At the RPBE//rev-vdW-DF2 level, RuO(cymene) adsorbed on Ru(10-15) precovered with 8.9 O per nm² (1.69 nm² cell, cymene: p-cymene) (remark: the same calculation in rev-vdW-DF2 missed its lab check on clean surfaces; the layer rearranges into a higher form than its reference, and a lower one may exist; the layer has a lower arrangement that the search missed; the search may have missed a lower arrangement of the layer) shows a formation energy (against Ru(s), CH4(g), H2O(g) and H2(g)) of 11.24 eV.
At the HSE06 hybrid DFT level, a near-interface oxygen vacancy in the a-Al2O3/ZnO(11-20) stack (3.9 Å into the ZnO from interface 2, at a site bonded to 4 Zn, Fermi level at the VBM of ZnO, against O2 molecules) (remark: one site in one model; not checked against measurements) shows a formation energy (charge +2) of 0.60 eV, a formation energy (charge +1) of 2.54 eV and a formation energy (charge 0) of 3.96 eV.